Task: estimate the PBEsol result for Co2Fe3Mn [P-3m1, #164] (+2% (10-10) biaxial strain).
Answer: volume 11.3 Å^3/atom

Q: What does LDA give for B20 ruthenium monosilicide?
A: The volume is 12.8 Å^3/atom.

Q: What does PET-OMAD-S (machine-learned potential) give for CN2Sr6Te [P4/mmm, #123] (at a pressure of 1.5 GPa)?
A: The volume is 24.3 Å^3/atom.

Q: What does PBEsol+D3(BJ) give for BiSbTe2 [P3m1, #156] (at the lattice parameters of BiSbSe2)?
A: The computed band gap is 0.00 eV.